DFT results

| Crystal | Case | Theory | Remark | Result |
|---|---|---|---|---|
| 2H-phase MoS2 (P63/mmc) with 6.25% substitution of Te for S (dopant density 2.3×10²¹ cm⁻³) | bulk layered crystal, periodic array of neutral dopants, at the undoped r2SCAN+rVV10 lattice, no spin-orbit coupling | r²SCAN on r²SCAN+rVV10 geometries | not checked against measurements | band velocity relative to the undoped band's (corrected for the array's band folding, conduction band, at the level that one electron per dopant would reach) 1.1; spectral weight kept by the unfolded band (conduction band, at the level that one electron per dopant would reach) 90 %; share of the band on Te (conduction band, at the level that one electron per dopant would reach) 3.8 %; share of the band on the replaced atom before doping (conduction band, at the level that one electron per dopant would reach) 1.8 % |
| Ta-doped cubic SrTiO3 (Pm-3m) with 3.7% of the Ti sites substituted (6.2×10²⁰ cm⁻³) | periodic array of neutral dopants, at the undoped r2SCAN lattice, no spin-orbit coupling | TASK on r²SCAN geometries | not checked against measurements; forms that distort the whole host were lower | band velocity relative to the undoped band's (corrected for the array's band folding, at the Fermi surface) 1.01; spectral weight kept by the unfolded band (at the Fermi surface) 100 %; share of the band on Ta (at the Fermi surface) 1.7 %; share of the band on the replaced atom before doping (at the Fermi surface) 3.6 % |
| P63mc 4H-SiC with 2.78% Zn occupancy of the C sublattice (1.3×10²¹ cm⁻³) | periodic array of neutral dopants, site beside 4 Si (hexagonal), at the undoped r2SCAN lattice, site symmetry 3m, no spin-orbit coupling | TASK on r²SCAN geometries | not checked against measurements; another form is close in energy, and other methods may prefer it | band velocity relative to the undoped band's (corrected for the array's band folding, valence band, at the level that one hole per dopant would reach) 0.92; spectral weight kept by the unfolded band (valence band, at the level that one hole per dopant would reach) 76 %; share of the band on Zn (valence band, at the level that one hole per dopant would reach) 0.4 %; share of the band on the replaced atom before doping (valence band, at the level that one hole per dopant would reach) 2.1 % |
| germanium (space group Fd-3m) substitutionally doped with cadmium to 6.8×10²⁰ atoms/cm³ (1.56 atomic percent) | periodic array of neutral dopants, at the undoped r2SCAN lattice, no spin-orbit coupling, conduction band edge taken at L | HSE06 on r²SCAN geometries | not checked against measurements; the band is ill-defined at some k-points; the mass is rough, as the band is strongly mixed | band velocity relative to the undoped band's (corrected for the array's band folding, at the Fermi surface) 0.96 |
| Bi-doped β-Ga2O3 (C2/m, 4.17% of Ga sites substituted, 1.6×10²¹ cm⁻³) | periodic array of neutral dopants, site beside 6 O, at the undoped r2SCAN lattice, site symmetry m, no spin-orbit coupling | HSE06 on r²SCAN geometries | not checked against measurements | band velocity relative to the undoped band's (corrected for the array's band folding, conduction band, at the level that one electron per dopant would reach) 0.95; spectral weight kept by the unfolded band (conduction band, at the level that one electron per dopant would reach) 86 %; share of the band on Bi (conduction band, at the level that one electron per dopant would reach) 2.4 %; share of the band on the replaced atom before doping (conduction band, at the level that one electron per dopant would reach) 2.1 % |
| MgZnO2 (Pmc2₁) with 12.5% Si substitution for Zn (2.6×10²¹ cm⁻³) | ordered alloy, periodic array of neutral dopants, at the undoped r2SCAN lattice, site symmetry m, no spin-orbit coupling | TASK on r²SCAN geometries | not checked against measurements; the host is distorted throughout the cell | band velocity relative to the undoped band's (corrected for the array's band folding, conduction band, at the level that one electron per dopant would reach) 0.77; spectral weight kept by the unfolded band (conduction band, at the level that one electron per dopant would reach) 66 %; share of the band on Si (conduction band, at the level that one electron per dopant would reach) 2.6 %; share of the band on the replaced atom before doping (conduction band, at the level that one electron per dopant would reach) 4.3 % |
| InGaZnO4:Ta (R3m) at a doping concentration of 4.9×10²⁰ cm⁻³ (4% of In replaced) | crystal with Ga and Zn in separate layers, periodic array of neutral dopants, at the undoped r2SCAN lattice, no spin-orbit coupling | TASK on r²SCAN geometries | not checked against measurements; the mass is rough, as the band is strongly mixed | band velocity relative to the undoped band's (corrected for the array's band folding, at the Fermi surface) 0.70 |
| γ-polytype InSe (R3m) where Br occupies 3.12% of the Se sites, dopant density 5.3 × 10²⁰ cm⁻³ | bulk layered crystal, periodic array of neutral dopants, site beside 3 In (in its layer's upper half, along z), at the undoped r2SCAN+rVV10 lattice, site symmetry 3m, no spin-orbit coupling | LAK on r²SCAN+rVV10 geometries | not checked against measurements; another form is close in energy, and other methods may prefer it | band velocity relative to the undoped band's (corrected for the array's band folding, at the Fermi surface) 0.97; spectral weight kept by the unfolded band (at the Fermi surface) 96 %; share of the band on Br (at the Fermi surface) 2.3 %; share of the band on the replaced atom before doping (at the Fermi surface) 1.2 % |
| 2H-WS2 (P63/mmc) substitutionally doped with tellurium to 3.7×10²⁰ cm⁻³ (1% of the sulfur sites) | bulk layered crystal, periodic array of neutral dopants, at the undoped r2SCAN+rVV10 lattice, no spin-orbit coupling | r²SCAN on r²SCAN+rVV10 geometries | not checked against measurements | band velocity relative to the undoped band's (corrected for the array's band folding, conduction band, at the level that one electron per dopant would reach) 1.02; spectral weight kept by the unfolded band (conduction band, at the level that one electron per dopant would reach) 98 %; share of the band on Te (conduction band, at the level that one electron per dopant would reach) 0.9 %; share of the band on the replaced atom before doping (conduction band, at the level that one electron per dopant would reach) 0.3 % |
| cubic SrTiO3 (Pm-3m) doped with Sn on 6.25% of the Ti sites (1.0×10²¹ cm⁻³) | periodic array of neutral dopants, at the undoped r2SCAN lattice, no spin-orbit coupling | DFT-r2SCAN | not checked against measurements; forms that distort the whole host were lower | band velocity relative to the undoped band's (corrected for the array's band folding, conduction band, at the level that one electron per dopant would reach) 1; spectral weight kept by the unfolded band (conduction band, at the level that one electron per dopant would reach) 70 %; share of the band on Sn (conduction band, at the level that one electron per dopant would reach) 0.0 %; share of the band on the replaced atom before doping (conduction band, at the level that one electron per dopant would reach) 6.0 % |
| MgZnO2 (Pmc2₁) with 6.25% W substitution for Mg (1.3×10²¹ cm⁻³) | ordered alloy, periodic array of neutral dopants, at the undoped r2SCAN lattice, site symmetry m, no spin-orbit coupling | TASK on r²SCAN geometries | not checked against measurements; another form is close in energy, and other methods may prefer it | band velocity relative to the undoped band's (corrected for the array's band folding, conduction band, at the level that one electron per dopant would reach) 0.82; spectral weight kept by the unfolded band (conduction band, at the level that one electron per dopant would reach) 64 %; share of the band on W (conduction band, at the level that one electron per dopant would reach) 15 %; share of the band on the replaced atom before doping (conduction band, at the level that one electron per dopant would reach) 0.5 % |
| AlP (F-43m) with Be on 1.56% of the Al sites (3.8×10²⁰ cm⁻³) | periodic array of neutral dopants, at the undoped r2SCAN lattice, no spin-orbit coupling | DFT-r2SCAN | not checked against measurements | band velocity relative to the undoped band's (corrected for the array's band folding, at the Fermi surface) 0.97; spectral weight kept by the unfolded band (at the Fermi surface) 93 %; share of the band on Be (at the Fermi surface) 0.9 %; share of the band on the replaced atom before doping (at the Fermi surface) 0.3 % |
| Al:CdS in the wurtzite (P6₃mc) structure at [Al] = 5.5×10²⁰ cm⁻³, i.e. 2.78% of the Cd sites | periodic array of neutral dopants, at the undoped r2SCAN+rVV10 lattice, no spin-orbit coupling | HSE06 on r²SCAN geometries | not checked against measurements | band velocity relative to the undoped band's (corrected for the array's band folding, at the Fermi surface) 1.01; spectral weight kept by the unfolded band (at the Fermi surface) 98 %; share of the band on Al (at the Fermi surface) 1.1 %; share of the band on the replaced atom before doping (at the Fermi surface) 1.3 % |
| silicon-doped InSb (F-43m) with a dopant concentration of 9.0×10²⁰ atoms/cm³ (6.25% of the indium replaced) | periodic array of neutral dopants, at the undoped r2SCAN+rVV10 lattice, no spin-orbit coupling | LAK on r²SCAN geometries | not checked against measurements | band velocity relative to the undoped band's (corrected for the array's band folding, at the Fermi surface) 0.98; spectral weight kept by the unfolded band (at the Fermi surface) 73 %; share of the band on Si (at the Fermi surface) 8.0 %; share of the band on the replaced atom before doping (at the Fermi surface) 3.2 % |
| AlAs (F-43m) at 6.25% S occupancy of the As site (1.4×10²¹ S atoms per cm³) | periodic array of neutral dopants, at the undoped r2SCAN lattice, no spin-orbit coupling | LAK on r²SCAN geometries | not checked against measurements | band velocity relative to the undoped band's (corrected for the array's band folding, at the Fermi surface) 1; spectral weight kept by the unfolded band (at the Fermi surface) 95 %; share of the band on S (at the Fermi surface) 4.8 %; share of the band on the replaced atom before doping (at the Fermi surface) 2.2 % |
| oxygen-doped InSb (F-43m) with a dopant concentration of 2.3×10²⁰ atoms/cm³ (1.56% of the antimony replaced) | periodic array of neutral dopants, at the undoped r2SCAN+rVV10 lattice, no spin-orbit coupling | LAK on r²SCAN geometries | not checked against measurements | band velocity relative to the undoped band's (corrected for the array's band folding, conduction band, at the level that one electron per dopant would reach) 0.96; spectral weight kept by the unfolded band (conduction band, at the level that one electron per dopant would reach) 87 %; share of the band on O (conduction band, at the level that one electron per dopant would reach) 1.6 %; share of the band on the replaced atom before doping (conduction band, at the level that one electron per dopant would reach) 0.8 % |